Formula  Symmetry  Case  Theory  Remark  Result
0.25 ML O(fcc)/Ir(111)-(2×2)  -  Si atom (in C6H15O3Si; bonded to 3 O, and to O of the surface) of reacted Si(OEt)4 (split into C6H15O3Si (on Ir and O) and C2H5O (on Ir)), coverage 0.98 per nm²  r²SCAN ΔSCF on r²SCAN+rVV10 geometries  not checked against measurements; other products may be lower  core-level Si 2p3/2 binding-energy shift (relative to Si bonded to 4 O in gaseous Si(OEt)4, after adding the adsorbate-free surface's work function) -0.42 eV; initial-state part of the Si 2p3/2 shift (relative to Si bonded to 4 O in gaseous Si(OEt)4, after adding the adsorbate-free surface's work function) 1.49 eV; final-state (screening) part of the Si 2p3/2 shift (relative to Si bonded to 4 O in gaseous Si(OEt)4, after adding the adsorbate-free surface's work function) -1.91 eV
gaseous FNO⁺  -  doublet, in loosely held pieces, cation of: nitrosyl fluoride  ωB97X-D3(BJ)  -  N Hirshfeld charge 0.54 e; O Hirshfeld charge 0.41 e; F Hirshfeld charge 0.06 e; spin population (Hirshfeld) of the nitrogen atom 0.00; spin population (Hirshfeld) of the oxygen atom 0.00; spin population (Hirshfeld) of the fluorine atom 1.00
wurtzite gallium nitride  P63mc, hexagonal  Ta(i) center, with the pure elements as reservoirs  rev-vdW-DF2 with HSE06 band edges  a lower state may be missing; an unsure finite-size correction; the guest may have taken a host atom's site; not checked against measurements  defect formation energy at mid-gap 6.15 eV; preferred defect charge q with the electron chemical potential at mid-gap 3 e
CsCl-type AgY  -  r2SCAN structure  HSE06 + Boltzmann transport with a constant mean free path  the same calculation in r2SCAN missed its lab check  weak-field ordinary Hall coefficient at 295 K 1.02 ×10⁻¹⁰ m³/C
TaN  P-62m  O trapped at a vacancy of N, O next to 5 Ta  r2SCAN meta-GGA  rough, from a coarse k-mesh  Ω_rel 0.5 Å³
SiHI2* → SiI2* + H* on the Si-terminated (10-11) surface of hexagonal MoSi2  -  -  harmonic transition-state theory on rev-vdW-DF2  this method missed its lab check on barriers; the surface itself rearranges; an adsorbate has partly split; the saddle has no imaginary mode on a rigid slab; the barrier may be too low, as DFT didn't follow the whole path  log10 of the rate constant of the forward reaction in s⁻¹ at 200 °C 11.7; log10 of the rate constant of the forward reaction in s⁻¹ at 300 °C 11.8; log10 of the rate constant of the forward reaction in s⁻¹ at 400 °C 12.0
an O vacancy holding one H in amorphous In-Zn oxide (In:Zn = 2:1)  -  -  HSE06 hybrid DFT  a learned potential made the glass; not checked against measurements; leaves out levels buried in the valence band; some of its traps are shallow in r2SCAN, and may ionise in a larger cell  standard deviation over sites of the occupied Kohn-Sham defect level, charge -1 0.35 eV
Cu on Ti's site in amorphous Ti38B25N37  -  mean over sites  r2SCAN meta-GGA  a learned potential made the glass  net Bader charge of Cu 0.42 e; atoms-in-molecules (AIM) volume of Cu 12.1 Å³; magnetic moment of the copper atom, m(Cu) 0.0 μ_B; minimum interatomic distance to Cu 1.99 angstrom
pair of neutral Y and I atoms in vacuum  -  lowest electronic state found, relative to the separate atoms  scalar-relativistic MP2  not checked against measurements  pair potential V(r) at r = 1.8 Å 11.74 eV; pair potential V(r) at r = 2 Å 3.012 eV; pair potential V(r) at r = 2.2 Å -1.332 eV; pair potential V(r) at r = 2.4 Å -3.349 eV
CH3CH2CH* -> CH3CH2C* + H* on δ-Ni2Si(100) with Ni termination, in the b < a < c setting  -  -  rev-vdW-DF2  -  C-H bond length in the transition state (breaking bond) 1.73 angstrom; ν_imag of the transition state (magnitude, slab frozen) 568 cm^-1; q_ads(TS), net Bader charge -0.82 e; E_ZPE(TS) − E_ZPE(IS) -0.16 eV
β-gallium oxide  C2/m, monoclinic  C(O)–C(O) complex, charge +2, at a 3-fold site of O, C1 symmetry, local vibrational mode: the only one, mainly a stretch of C-C  RPBE at r²SCAN's lattice  its lab check passed, but had no case like this  ω_harm 1871 cm^-1
(011)-twinned MnP-type NiSi with Si replaced by P at the twin boundary  -  1.51 solute atoms per nm²  PBEsol + Landauer transport  the same calculation in r2SCAN missed its lab check on pure metals' clean boundaries; may not be converged  added area-specific resistance vs. the undoped boundary -0.040 fΩ m²; RA product 1.74 fΩ m²; average electron reflection coefficient 49.8 %; Landauer conductance per unit cross-sectional area 0.2862 ×10¹⁵ S/m²
LaCo2B2  I4/mmm  r2SCAN structure  r2SCAN meta-GGA  -  ballistic conductance per unit area across the (001) plane 0.574 ×10¹⁵ S/m²; ballistic conductance per unit area across the (100) plane 0.465 ×10¹⁵ S/m²; ballistic conductance per unit area across the (110) plane 0.483 ×10¹⁵ S/m²; ballistic conductance per unit area across the (101) plane 0.478 ×10¹⁵ S/m²; ballistic conductance per unit area across the (111) plane 0.493 ×10¹⁵ S/m²
amorphous Ga-Zn oxide (Ga:Zn = 1:5)  -  O atom (bonded to 1 Ga and 2 Zn; 3.91 Å from the defect) at an O vacancy (charge 0; the missing O was bonded to 1 Ga and 2 Zn; nearest metals Ga at 1.6 Å, Zn at 1.6 Å, Zn at 1.7 Å, Zn at 3.2 Å and Ga at 3.3 Å)  r2SCAN meta-GGA  such values missed their lab check; a learned potential made the glass  ¹⁷O quadrupolar coupling constant C_Q 3.90 MHz; EFG tensor asymmetry 0.65
gas-phase reaction HfI4 + SiH3NHSiH3 → Hf(N(SiH3)2)I3 + HI  -  second reactant: a molecular model of an imide bridge; surface modeled: silicon nitride  ωB97X-D3(BJ)  -  r(H–I) for the bond formed in the second product 1.61 angstrom; H-I Mayer BO (bond formed, product 2) 0.99
cubic SiC (3C, F-43m) doped with 7.6×10²⁰ cm⁻³ Te (1.56% of the C sites)  -  periodic array of neutral dopants, at the undoped r2SCAN lattice, no spin-orbit coupling  HSE06 on r²SCAN geometries  this method missed its lab check  calculated energy gap change due to doping, between the band edges of host character -0.205 eV
the aqueous equilibrium [Ni(H2O)6]²⁺ + H2PO4⁻ ⇌ [Ni(H2PO4)(H2O)5]⁺ + H2O  -  ligand, in any protonation state: phosphate  PBE0-D3(BJ)/SMD//B3LYP-D4 with 12 explicit outer waters  the same calculation in ωB97M-V/SMD missed its lab check; the method's mean absolute error on like measurements is 2.2 log units  common logarithm of the equilibrium binding constant at 25 °C 3.2
gaseous CuF2⁺  -  triplet, cation of: copper difluoride  B2GP-PLYP-D3(BJ)//ωB97X-D3(BJ)  the singlet is spin-contaminated, so the true gap is probably about twice this; a ground state's spin is unsure  E(singlet) − E(triplet) -0.05 eV
unsupported 6-cation-layer (110) slab cleaved from ferroelectric o-ZrO2 (Pca21)  -  polar axis c, bare  r²SCAN+rVV10  not checked against measurements  interlayer spacing between cation layers 1 and 2 (numbered from the surface, averaged over both faces) 1.306 angstrom; interlayer spacing between cation layers 2 and 3 (numbered from the surface, averaged over both faces) 2.247 angstrom; interlayer spacing between cation layers 3 and 4 (numbered from the surface, averaged over both faces) 1.446 angstrom
ZB gallium arsenide  -  Ni(i) center  r²SCAN with HSE06 band edges  a lower state may be missing; a further charge may be stable  maximum stable charge state 1 e; lowest thermodynamically stable charge state 0.00 e
gaseous CCl2I⁺  -  singlet, cation of: dichloroiodomethyl radical  ωB97X-D3(BJ)  -  mode 1 harmonic frequency (6 modes sorted low to high) 219 cm^-1; mode 2 harmonic frequency (6 modes sorted low to high) 244 cm^-1; mode 3 harmonic frequency (6 modes sorted low to high) 456 cm^-1; mode 4 harmonic frequency (6 modes sorted low to high) 467 cm^-1; mode 5 harmonic frequency (6 modes sorted low to high) 966 cm^-1; mode 6 harmonic frequency (6 modes sorted low to high) 1053 cm^-1
Sn at the Σ11 (332)[1-10] symmetric tilt grain boundary in bcc Mo  -  substituting for Mo 0.7 Å from the boundary plane, one solute atom per 0.93 nm²  r2SCAN meta-GGA  this method missed its lab check  solute binding energy relative to a substitutional site in bulk Mo, negative if bound -0.40 eV
C at the Σ9 symmetric tilt boundary with GB plane (114) and tilt axis [1-10] in bcc W  -  most stable site, one solute atom per 0.85 nm²  r2SCAN meta-GGA  -  closest C-W separation at the solute atom 2.19 angstrom; Bader charge of the carbon solute -1.65 e; Voronoi volume V_V of solute C 10.4 Å³
amorphous Ta2O5 surface bearing 4.7 OH groups per nm²  -  bis(ethylcyclopentadienyl)ruthenium adsorbed on a full inhibitor layer of butanethiol (bound by BuSH + OH* → C4H9S* + H2O; 3.1 per nm²), 1.27 nm² cell  rev-vdW-DF2//r²SCAN+rVV10  not checked against measurements; one patch of a glass that a learned potential made; the slab has a lower form  E_ads of the molecule (negative = bound) -0.71 eV
substrate-free Hf0.5Zr0.5O2 film 7 cation layers thick, cut parallel to the (110) plane of the tetragonal P42/nmc crystal  -  indexed on a 3.6 × 3.6 × 5.2 Å cell, Hf and Zr in alternate planes, bare  r²SCAN+rVV10  not checked against measurements; the film left that phase as it relaxed, and what it became depends on the search  ⟨d_bond⟩ in cation layer 7 from the higher-E_vac face 2.058 angstrom
AlN (aluminum nitride)  P63mc, hexagonal  recoiling N atom, wurtzite structure, bonded to 4 Al, 192-atom cell at 0 K, kicked about 3° off [000-1], 3° from pointing at a bonded neighbour, on a line that passes 0.1 Å from the Al atom 1.9 Å ahead  r²SCAN molecular dynamics  -  maximum displacement of the primary knock-on atom after a recoil of 11.9 eV 1.10 angstrom; maximum displacement of the primary knock-on atom after a recoil of 14.3 eV 1.17 angstrom; maximum displacement of the primary knock-on atom after a recoil of 17.2 eV 1.24 angstrom; maximum displacement of the primary knock-on atom after a recoil of 20.6 eV 1.30 angstrom; maximum displacement of the primary knock-on atom after a recoil of 24.8 eV 1.36 angstrom; maximum displacement of the primary knock-on atom after a recoil of 29.7 eV 1.41 angstrom
gas-phase dissociative electron attachment e⁻ + Ru(dmae) → Ru⁻ + dmae  -  dmae: 2-dimethylaminoethoxo  r²SCAN-D4//ωB97X-D3(BJ)  not checked against measurements; a ground state's spin is unsure; an atom's spin-orbit lowering may be too small  minimum energy thermochemically required for the reaction at 0 K 2.21 eV
amorphous SiO2 surface bearing 4.1 OH groups per nm²  -  reaction FC6H4NH2 → C6H5FN* + H* (by N-H scission, opening one of the surface's Si-O bonds), 1.45 nm² cell, gas at 10 Pa  transition-state theory on ωB97M-V//r²SCAN+rVV10  r2SCAN+rVV10 missed its lab check on sticking probabilities; one patch of a glass that a learned potential made; the slab has a lower form; with estimated vibrations  log10(k/s⁻¹) from the adsorbed state at 250 °C -4.0
gaseous WO2(NMe2)⁻  -  singlet, anion of: (dimethylamido)dioxotungsten  ωB97X-D3(BJ)  -  W–O distance (center to ligand) 1.741 angstrom; R_W–N 1.970 angstrom; N-W-O bond angle 120 °; bond angle ∠(O–W–O) 119 °
gas-phase reaction NiCl2 + SiH4 → NiHCl + SiH3Cl  -  -  PBE0-D3(BJ)  -  imaginary frequency of the transition state (absolute value) 178 cm^-1; breaking Si-H bond length in the transition state 1.727 angstrom; breaking Ni-Cl bond length in the transition state 2.216 angstrom; r‡(Ni···H), forming 1.593 angstrom; r‡(Cl···Si), forming 2.363 angstrom
adsorbed BH3 on Cu(111)  -  -  rev-vdW-DF2  -  nearest surface Cu distance from adsorbate B 2.13 angstrom; longest boron-hydrogen bond length in the adsorbate 1.25 angstrom
gaseous Ni(MeCp)2  -  name: bis(methylcyclopentadienyl)nickel  B2GP-PLYP-D3(BJ)//ωB97X-D3(BJ)  not checked against measurements; the double hybrid and the other functionals disagree  vertical detachment energy of the anion 2.06 eV